## GeSb2Te4, 2D form
HSE06@PBE results
remark: doubtful: the step to a band edge, which was taken from another method's bands, may not hold here
calculated energy gap: 1.07 eV

## orthorhombic Pb6C5Ge in #25
PET-OMAD-S (machine-learned potential) results
enthalpy of formation: 1.34 eV/atom

## orthorhombic Ag2Ga2SeTe3 in #42
GGA-PBEsol results
V/N: 24.0 Å3/atom

## trigonal InGaN2 in #156, [1-100] axis strained uniaxially by -1.5%
GGA-PBE results
minimum optical phonon frequency ω_min at the Γ point (imaginary modes negative): 103.2 cm-1